We ran SevenNet-0 (machine-learned potential) on a Zr substitutional on Hf (site 1 of 2) in Hf2CSe (space group R3m, rhombohedral) (substitution level 1/14) and found that its substitution energy is 0.00 eV.